[DFT (LDA)] ZrRhCuIn, (110) film, about 9 Å thick, with Ag for the outermost Cu: computed energy gap = 0.0 eV
[DFT-HSE06] WAlN2 (space group P3m1), (11-20)-oriented surface, 6.0 Å thick layer: computed energy gap = 0.5 eV
[DFT-r2SCAN] Hf4Zr2FeAs2 (space group Amm2): computed energy gap = 0.0 eV
[DFT-r2SCAN] TaAu2Cu, slab cut parallel to the (110) plane, approx. thickness 8 Å, Pd instead of the outermost Au: computed energy gap = 0.0 eV
[DFT-HSE06] Tl16AlGa (space group C2/m): computed energy gap = 0.0 eV
[N12-SX] Cd2HgSeTe2 (space group Cm), (010) surface, 6.8 Å film: computed energy gap = 1.9 eV
[WC] ScCu5 (space group F-43m): computed energy gap = 0.0 eV
[DFT-PBEsol] Sn2SSe2Te (space group Imm2): computed energy gap = 0.0 eV
[HSE12s] RhPt8Pd2 (space group C2/m): computed energy gap = 0.0 eV
[vdW-DF-cx] Nb3ReSe8 (space group Cm): computed energy gap = 0.0 eV
[optPBE-vdW] LaYScGa2 (space group F222): computed energy gap = 0.0 eV
[r2SCAN+D3(BJ)] AlBAs2 (space group R3m): computed energy gap = 0.9 eV
[DFT-HSE06] Mg2SeTe (space group I-42d), (110)-oriented surface, 4.4 Å thick layer: computed energy gap = 3.8 eV
[DFT-HSE06] Cu5Hg2Al (space group Fmmm): computed energy gap = 0.0 eV
[HISS] Fe2Co3PdPt (space group Cm): computed energy gap = 0.0 eV
[DFT-HSE06] Y2Pt6P (space group R-3m), (0001)-oriented surface, 17.0 Å thick layer: computed energy gap = 0.0 eV
[DFT-HSE06] Mn4GaC2As (space group P-6m2): computed energy gap = 0.0 eV
[BEEF-vdW] AcZnAsO (space group P4/nmm), (101) surface, 7.6 Å film: computed energy gap = 0.6 eV
[HSE12s] Ti2Pt3Cu3 (space group R32), (10-10) surface, 10.1 Å film: computed energy gap = 0.0 eV
[DFT-r2SCAN] CdSn4Se5 (space group I4/m), (110)-oriented surface, 13.2 Å thick layer: computed energy gap = 0.6 eV
[DFT-r2SCAN] SrIn2I4 (space group C2/m): computed energy gap = 2.7 eV
[HSE12s] AgCu5Zn4 (space group P4/mmm), (101)-oriented surface, 8.6 Å thick layer: computed energy gap = 0.0 eV
[HSE12] PtPd (space group P-6m2), (11-20)-oriented surface, 6.8 Å thick layer: computed energy gap = 0.0 eV
[DFT-HSE06] Pd8Cu3 (space group C2/m), (100) surface, 8.3 Å film: computed energy gap = 0.0 eV